Computed values

crystal & space group & theory & mean free path of electrons at 300 K in r2SCAN [nm] \\
\hline
N2 Ta1 Y1 & Pnma & phonons alone in r2SCAN, at 300 K & 12.4 \\
TiNb2C2 & C2/c & phonons alone in r2SCAN, at 300 K & 2.8 \\
Nd3Co2B2N3 & I4/mmm & phonons alone in r2SCAN, at 300 K & 8.9 \\
B2 Ti2 Zn1 & Cmmm & phonons alone in r2SCAN, at 300 K & 13.1 \\
Au1 Li4 Mg1 & P6/mmm & phonons alone in r2SCAN, at 300 K & 7.1 \\
ordered Mg0.5Hg0.5Ag & I-4m2 & phonons alone in r2SCAN, at 300 K & 18.5 \\
Pt2HgPo3 & P-3m1 & phonons alone in r2SCAN, at 300 K & 7.5 \\
Cd6 Nd1 & P4/mmm & phonons alone in r2SCAN, at 300 K & 3.2 \\
Ni1 Rh1 Sn4 & P4/mmm & phonons alone in r2SCAN, at 300 K & 11.9 \\
C4 In1 V8 & C2/m & phonons alone in r2SCAN, at 300 K & 2.3 \\
C4 O3 Zr8 & R-3m & phonons alone in r2SCAN, at 300 K & 5.6 \\
Ga1 Li6 Mg3 & P21/m & phonons alone in r2SCAN, at 300 K & 7.1 \\
B4 Ta3 & Immm & phonons alone in r2SCAN, at 300 K & 11.6 \\
C1 Ga1 V3 & Cmcm & phonons alone in r2SCAN, at 300 K & 2.7 \\
C1 O2 Sc3 & C2/c & phonons alone in r2SCAN, at 300 K & 12.0 \\
N4 O1 Ti5 & I4/m & phonons alone in r2SCAN, at 300 K & 3.4 \\
Ba3Ga2Ge2 & Immm & phonons alone in r2SCAN, at 300 K & 4.6 \\
LaRhGe2 & Cmcm & phonons alone in r2SCAN, at 300 K & 5.0 \\
211 MAX phase Hf2AlC & - & phonons alone in r2SCAN, at 300 K & 11.5 \\
Pd5 Se2 Sn1 & I4/mmm & phonons alone in r2SCAN, at 300 K & 5.7 \\
Ni1 Sc1 Y1 & P21/m & phonons alone in r2SCAN, at 300 K & 1.7 \\
Hf5 Sb2 Sn1 Zn1 & Cmcm & phonons alone in r2SCAN, at 300 K & 6.6 \\
Ba3 Hg4 Pb7 & C2/m & phonons alone in r2SCAN, at 300 K & 2.8 \\
La6 Se8 Tb1 & Fm-3m & phonons alone in r2SCAN, at 300 K & 7.3 \\
Nb2InC MAX phase & - & phonons alone in r2SCAN, at 300 K & 6.6 \\
MnP-type PdGe & Pnma & phonons alone in r2SCAN, at 300 K & 10.5 \\
Hf1 Pd5 & Cmmm & phonons alone in r2SCAN, at 300 K & 29.9 \\
MoSi2-type Ti2Zn & I4/mmm & phonons alone in r2SCAN, at 300 K & 2.7 \\
Dy1 Ir2 Si2 & I4/mmm & phonons alone in r2SCAN, at 300 K & 10.1 \\
AlB2-type MgB2 & - & phonons alone in r2SCAN, at 300 K & 18.4 \\
Zr2InC MAX phase & P63/mmc & phonons alone in r2SCAN, at 300 K & 14.1 \\
BaAgZn & P-6m2 & phonons alone in r2SCAN, at 300 K & 6.8 \\